DFT results

perturbation theory (r2SCAN) predicts that Al2BeN4Si (Pc, No. 7) (temperature: 900, bands: hse06, carriers: holes, doping: 19) has an ε_∞ used in AMSET of 4.2.
perturbation theory (r2SCAN) predicts that La3BiS6 (R-3) has an ε_∞ used in AMSET of 6.2.